{"compound": "TiW5Sb2", "space_group": "P-4m2", "method": "r2SCAN+SOC", "DOS near EF (about ±0.2 eV) [states/eV per atom]": 0.508}
{"compound": "SrAuCuGe2", "space_group": "I-4m2", "method": "HSE12", "DOS near EF (about ±0.2 eV) [states/eV per atom]": 0.259}
{"compound": "InSnSb", "space_group": "P3m1", "method": "DFT (LDA)", "DOS near EF (about ±0.2 eV) [states/eV per atom]": 0.379, "mean magnitude of the group velocity on the Fermi surface [10⁵ m/s]": 9.636}
{"compound": "D022 VAl3", "space_group": "I4/mmm", "method": "DFT-HSE06", "DOS near EF (about ±0.2 eV) [states/eV per atom]": 0.137}
{"compound": "Zr2Cu2GeSiSb2", "space_group": "P-4m2", "method": "WC", "DOS near EF (about ±0.2 eV) [states/eV per atom]": 0.227}
{"compound": "NbTa3", "space_group": "Immm", "system": "under an applied pressure of 8 GPa", "method": "MS-B86bl", "DOS near EF (about ±0.2 eV) [states/eV per atom]": 1.269, "mean magnitude of the group velocity on the Fermi surface [10⁵ m/s]": 4.886}
{"compound": "Ta3In", "space_group": "P4/mmm", "system": "uniaxial [001] strain of +2.4%, laterally clamped", "method": "rMS-RPBEl", "DOS near EF (about ±0.2 eV) [states/eV per atom]": 0.536, "mean magnitude of the group velocity on the Fermi surface [10⁵ m/s]": 3.869, "ΔE vs. the undeformed cell [meV/atom]": 6.365, "tension-positive uniaxial stress [GPa]": 4.650}
{"compound": "Ta2WNi", "space_group": "P4/mmm", "method": "DFT-HSE06", "DOS near EF (about ±0.2 eV) [states/eV per atom]": 0.617, "mean magnitude of the group velocity on the Fermi surface [10⁵ m/s]": 3.917}
{"compound": "LaYCuZn", "space_group": "F-43m", "method": "DFT-r2SCAN", "DOS near EF (about ±0.2 eV) [states/eV per atom]": 0.743, "mean magnitude of the group velocity on the Fermi surface [10⁵ m/s]": 4.070}
{"compound": "PdAgO2", "space_group": "Pmmm", "system": "+1% biaxial strain parallel to (001)", "method": "DFT-r2SCAN", "DOS near EF (about ±0.2 eV) [states/eV per atom]": 0.384, "mean magnitude of the group velocity on the Fermi surface [10⁵ m/s]": 3.462, "ΔE vs. the undeformed cell [meV/atom]": 1.293, "mean in-plane stress (negative in compression) [GPa]": 1.555}
{"compound": "CoSi", "space_group": "Pnma", "system": "-0.5% uniaxial strain along [010]", "method": "DFT-r2SCAN", "DOS near EF (about ±0.2 eV) [states/eV per atom]": 0.486}
{"compound": "TiTa5C3", "space_group": "R3", "method": "SG4", "DOS near EF (about ±0.2 eV) [states/eV per atom]": 0.523}